First-principles data

formula, system, functional, remark, "O 1s core-level binding energy (CLBE, from the surface's pre-adsorption vacuum level, aligned to one measured peak) [eV]", O 1s relative binding energy (substrate line set to zero) [eV], "O 1s XPS shift due to initial-state effects, measured from the substrate's own peak [eV]", final-state relaxation term in BE(O 1s) − BE(substrate O 1s) [eV]
surface-fluorinated (1̄11)-oriented monoclinic HfO₂ (fluorine areal density 18.3 nm⁻²), "surface O atom (bonded to 3 Hf; 3.2 Å below the adsorbate-free surface's top heavy atom; one of 3 alike) beside intact adsorbed HfCp(NMe2)3, θ = 0.76 nm⁻²", r2SCAN ΔSCF on r2SCAN+rVV10 geometries, "its lab check passed, but had no case like this; the surface is metastable, as it has a lower form; a bond of the surface opens", 537.57, -0.27, -0.27, 0.00